Simulation summary

Crystal, Symmetry, System, Theory, Result
HfAgSi2, P4/nmm, on the lattice of HfCuSi2, HSE06, shear modulus (VRH average) 101.3 GPa; modulus of elasticity (Hill average) 258.2 GPa; C11 309.9 GPa; C12 185.1 GPa; C13 123.3 GPa; C33 257.3 GPa
PbCdSe2, Pmmn, on the lattice of PbZnSe2, rev-vdW-DF2, shear modulus (VRH average) 17.26 GPa; modulus of elasticity (Hill average) 45.63 GPa; Poisson's ratio from the Hill-averaged bulk and shear moduli 0.322; longitudinal wave speed c_L in a polycrystal 3.002 km/s; transverse wave speed c_T in a polycrystalline solid 1.539 km/s; Debye temperature from elastic constants 170.6 K
Sr2FeCrSe6, Fm-3m, -, PET-OMat-S (machine-learned potential), shear modulus (VRH average) 3.70 GPa; modulus of elasticity (Hill average) 10.82 GPa; C11 50.35 GPa; C12 42.64 GPa; C44 3.61 GPa; Poisson's ratio from the Hill-averaged bulk and shear moduli 0.460
IrNi5, Cmmm, -, PET-OMat-S (machine-learned potential), shear modulus (VRH average) 94.76 GPa; modulus of elasticity (Hill average) 247.7 GPa; Poisson's ratio from the Hill-averaged bulk and shear moduli 0.307; longitudinal wave speed c_L in a polycrystal 5.396 km/s; transverse wave speed c_T in a polycrystalline solid 2.847 km/s; Debye temperature from elastic constants 419.9 K
MgYRh2Sn2, P-3m1, -, MACE-MPA-0 (machine-learned potential), shear modulus (VRH average) 37.42 GPa; modulus of elasticity (Hill average) 98.94 GPa; C11 149.8 GPa; C12 70.53 GPa; C13 66.76 GPa; C33 129.7 GPa
MnFe5Ni2, P4/mmm, -, MEAM (force field), shear modulus (VRH average) 61.50 GPa; modulus of elasticity (Hill average) 164.1 GPa; frequency of the highest optical mode at Γ in the computed cell 284.7 cm-1; ΔE relative to the I4/mmm configuration -1.817 meV/atom; Poisson's ratio from the Hill-averaged bulk and shear moduli 0.334
Co3PtPdNi7, Fmmm, -, EAM (force field), shear modulus (VRH average) 67.91 GPa; modulus of elasticity (Hill average) 181.7 GPa; Poisson's ratio from the Hill-averaged bulk and shear moduli 0.338; longitudinal wave speed c_L in a polycrystal 5.091 km/s; transverse wave speed c_T in a polycrystalline solid 2.521 km/s; Debye temperature from elastic constants 373.1 K
Ba2Mg4Cu2ZnCd, P4mm, -, PET-OMat-S (machine-learned potential), shear modulus (VRH average) 12.83 GPa; modulus of elasticity (Hill average) 34.08 GPa; C11 42.40 GPa; C12 27.57 GPa; C13 27.79 GPa; C33 47.79 GPa